Simulation summary

[r2SCAN+SOC] Mg3La3Ir2Au [P-62m], (10-10) surface, 19.6 Å film: work function = 2.38 eV
[r²SCAN] pyrite-type GeN2 [Pa-3], Cl substituting for Ge, 1 in 8: lattice constant a = 4.756 Å, mean distance from the doped site to its 6 nearest neighbours = 2.218 Å, change in volume per atom = 4.738 %